Calculations on Nowotny phase Nb$_{5}$Si$_{3}$N with DFT-r2SCAN yield an average Bader charge of Nb of 1.07 e, an average Bader charge of Si of -1.23 e and an average Bader charge of N of -1.65 e.
Calculations on ZnCuAg$_{2}$F$_{6}$ [P2$_{1}$/c] with r²SCAN+U yield an average Bader charge of Ag of 0.80 e, an average Bader charge of Cu of 1.44 e, an average Bader charge of Zn of 1.52 e and an average Bader charge of F of -0.76 e.
Calculations on Pb2HfS4 [Pbam] with r²SCAN+rVV10 yield an average Bader charge of Pb of 1.11 e, an average Bader charge of Hf of 2.27 e and an average Bader charge of S of -1.12 e.
With DFT-r2SCAN, we obtain for PdCd$_{2}$O$_{4}$ [Pbam] an average Bader charge of Cd of 1.30 e, an average Bader charge of Pd of 1.48 e and an average Bader charge of O of -1.02 e.